Computed values

[MEAM (force field)] MnFe5Co6 in Cmmm: V/N = 11.5 A^3/atom